r²SCAN run on MoPt2-type Pt2W, -1.5% uniaxial strain along [100] finished: lattice constant a = 2.729 Å, lattice constant b = 3.988 Å, lattice constant c = 8.304 Å, density = 21.09 g/cm³, mean distance to the nearest neighbour = 2.716 Å, shortest distance from W to its first shell of neighbours = 2.729 Å
r²SCAN run on rhombohedral Ca2LaO6Ta (R-3), -1.6% biaxial strain in the (0001) plane finished: lattice constant a = 5.831 Å, lattice constant c = 14.44 Å, density = 5.810 g/cm³, mean distance to the nearest neighbour = 2.089 Å, shortest distance from Ca to its first shell of neighbours = 2.274 Å, longest distance from Ca to its first shell of neighbours = 2.537 Å
r²SCAN run on tetragonal CaInLa2S (P4/mmm) finished: lattice constant a = 5.544 Å, lattice constant c = 5.277 Å, density = 4.758 g/cm³, mean distance to the nearest neighbour = 2.930 Å, mean distance from S to its 6 nearest neighbours = 2.728 Å
r²SCAN run on tetragonal S2TeZn3 (I-4m2), -1% uniaxial strain along [001] finished: lattice constant a = 4.014 Å, lattice constant c = 16.58 Å, density = 4.822 g/cm³, mean distance to the nearest neighbour = 2.404 Å, shortest distance from Te to its first shell of neighbours = 2.587 Å, longest distance from Te to its first shell of neighbours = 2.587 Å